Computed values

## amorphous SiO₂ with 4.1 OH/nm², band of the antisymmetric C-H stretch of CH2 bonded to C and N (2 modes per cell) at the reacting site after the step O-H* + Hf(NEtMe)4 → O-Hf(NEtMe)3* + HNEtMe, 1.5 nm² supercell
r2SCAN+rVV10 results
remark: such values missed their lab check in r2SCAN+rVV10; one small patch, and a learned potential made the glass; the product may have lower forms
intensity-weighted mean harmonic frequency: 2963 cm-1
Morse-estimated fundamental ν_01: 2826 cm-1
harmonic wavenumber with deuterium substituted for hydrogen: 2196 cm-1

## otherwise H-covered Ge(001)-2×1, gain peak (mostly the symmetric Si-H stretch of SiH3 bonded to Ge) in the infrared difference spectrum (after less before, reacting groups only, field normal to the surface, 20 cm-1 line width) of the step Si2H6(g) → SiH3* + SiH3* (at the two atoms of one dimer (bare Ge and bare Ge)), 2.6 nm² cell
r2SCAN+rVV10 results
remark: the product may have lower forms
vibrational frequency in the harmonic approximation: 2199 cm-1

## β-Si₃N₄(0001) with surface densities of 6.0 nm⁻² for NH₂ and 6.0 nm⁻² for NH, band of the antisymmetric Mo-F stretch of F bonded to Mo (mixed with the wag of NH2 bonded to Si; motion of the slab's own bonds; 5 modes per cell) at the reacting site before the step N-MoF5* + NH3 → N-MoF4(NH2)* + HF (earlier: MoF6 binds at N-H and loses F as HF; one surface proton had also moved), 1.5 nm² supercell
DFT-PBEsol results
remark: such values missed their lab check in r2SCAN+rVV10; less sure, as it couples to atoms that were held
intensity-weighted mean harmonic frequency: 546 cm-1

## H-covered Si(110) surface, band of the bend of SiH bonded to Ge and two Si (2 modes per cell) at the reacting site after the step H* + H* → H2(g) (at two bonded surface atoms (Ge-H and Ge-H)), 1.3 nm² supercell
r2SCAN+rVV10 results
remark: the product may have lower forms
intensity-weighted mean harmonic frequency: 620 cm-1
harmonic wavenumber with deuterium substituted for hydrogen: 459 cm-1

## AlN(10-10), with one NH2 on each top Al and one H on each top N, band of the Al-N stretch of NH2 bonded to Al and Hf (one mode per cell) at the reacting site after the step N-H* + HfCl4 → N-HfCl3* + HCl, 0.9 nm² cell
DFT-PBEsol results
remark: the product may have lower forms; less sure, as it couples to atoms that were held
vibrational frequency in the harmonic approximation: 609 cm-1

## gaseous Bi(OH)⁺, doublet, cation of: hydroxobismuth
ωB97X-D3(BJ) results
harmonic wave number ν̃ of vibration 1 of 3 in order of increasing energy: 682 cm-1
harmonic wave number ν̃ of vibration 2 of 3 in order of increasing energy: 756 cm-1
harmonic wave number ν̃ of vibration 3 of 3 in order of increasing energy: 3802 cm-1

## gaseous ZnFI, name: fluoroiodozinc
ωB97X-D3(BJ) results
harmonic wave number ν̃ of vibration 1 of 4 in order of increasing energy: 118 cm-1
harmonic wave number ν̃ of vibration 2 of 4 in order of increasing energy: 118 cm-1
harmonic wave number ν̃ of vibration 3 of 4 in order of increasing energy: 262 cm-1
harmonic wave number ν̃ of vibration 4 of 4 in order of increasing energy: 679 cm-1

## gaseous LuF3, name: lutetium trifluoride
ωB97X-D3(BJ) results
harmonic wave number ν̃ of vibration 1 of 6 in order of increasing energy: 38 cm-1
harmonic wave number ν̃ of vibration 2 of 6 in order of increasing energy: 140 cm-1
harmonic wave number ν̃ of vibration 3 of 6 in order of increasing energy: 143 cm-1
harmonic wave number ν̃ of vibration 4 of 6 in order of increasing energy: 574 cm-1
harmonic wave number ν̃ of vibration 5 of 6 in order of increasing energy: 575 cm-1
harmonic wave number ν̃ of vibration 6 of 6 in order of increasing energy: 588 cm-1

## monoclinic hafnium dioxide [P2₁/c], C–H complex (C_O–Hᵢ), charge +1, at a 3-fold site of O, C1 symmetry, local vibrational mode: the 3rd highest of 3, an asymmetric O-C-Hf stretch
DFT (r2SCAN) results
remark: its lab check passed, but had no case like this; may lie within the host's longitudinal optical band
vibrational frequency in the harmonic approximation: 844 cm-1
¹⁸O-labelled mode wavenumber in the harmonic approximation (label replacing one ¹⁶O at 1.53 Å from the C of the defect): 835 cm-1

## clean Ru(0001), band of the symmetric N-H stretch of NH2 bonded to N and Ru (one mode per cell) at the reacting site after the step N2H4 → NHNH2* + H* (N2H4 dissociates at a bond to H), 1.0 nm² supercell
DFT-PBEsol results
remark: such values missed their lab check in r2SCAN+rVV10; the product may have lower forms
vibrational frequency in the harmonic approximation: 3254 cm-1

## 4H-SiC [P63mc], Mg on Si's site next to Si on C's site, 4H polytype, charge 0, C3v symmetry, local vibrational mode: the highest of 2, mostly of atoms other than the defect's Mg, 2-fold degenerate, in a phonon gap
DFT (r2SCAN) results
remark: its lab check passed, but had no case like this
vibrational frequency in the harmonic approximation: 691 cm-1
harmonic mode frequency computed with fewer finite displacements for comparison across exchange-correlation functionals: 695 cm-1

## GaN(10-10), with one OH on each top Ga and one H on each top N, band of the N-H stretch of weakly hydrogen-bonded NH bonded to three Ga (6 modes per cell), 1.0 nm² cell
DFT-PBEsol results
intensity-weighted mean harmonic frequency: 3221 cm-1

## clean Si0.5Ge0.5(001)-2×1, band of the Ge-H stretch of GeH3 bonded to Si (one mode per cell) at the reacting site after the step GeH4(g) → GeH3* + H* (at the two atoms of one dimer (bare Si and bare Si)), 2.5 nm² supercell
DFT-PBEsol results
remark: the product may have lower forms
vibrational frequency in the harmonic approximation: 2082 cm-1

## alpha-aluminium oxide [R3̄c], N–vacancy complex (N_O–V_O), charge +1, C1 symmetry, local vibrational mode: the only one
RPBE at r2SCAN's lattice results
remark: its lab check passed, but had no case like this
vibrational frequency in the harmonic approximation: 930 cm-1

## gaseous AlHF, name: fluorohydridoaluminium
ωB97X-D3(BJ) results
harmonic wave number ν̃ of vibration 1 of 3 in order of increasing energy: 586 cm-1
harmonic wave number ν̃ of vibration 2 of 3 in order of increasing energy: 812 cm-1
harmonic wave number ν̃ of vibration 3 of 3 in order of increasing energy: 1822 cm-1

## gaseous SbClBr⁻, triplet, anion of: bromochloroantimony
ωB97X-D3(BJ) results
remark: a ground state's spin is unsure
harmonic wave number ν̃ of vibration 1 of 4 in order of increasing energy: 38 cm-1
harmonic wave number ν̃ of vibration 2 of 4 in order of increasing energy: 38 cm-1
harmonic wave number ν̃ of vibration 3 of 4 in order of increasing energy: 149 cm-1
harmonic wave number ν̃ of vibration 4 of 4 in order of increasing energy: 225 cm-1